At the r²SCAN level, LiNbO3-type LiOsO3 (#161) shows a shear modulus of elasticity of 101 GPa, a tensile modulus of 253 GPa, a Poisson's ratio ν of 0.25, a crystallographic density D_x of 8.33 g/cm^3, a bulk modulus B of 171 GPa and a universal anisotropy index A^U of 1.1.